Calculated properties

According to DFT-PBEsol, SrCo2Zn3 intermetallic (P6/mmm) has a largest atomic spin magnetic moment of 0.875 Bohr magnetons.

At the DFT (r2SCAN) level, the (311) surface of BaBi3 (Pm-3m) (7.6 Å film) shows a theoretical band-gap energy of 0.0 eV.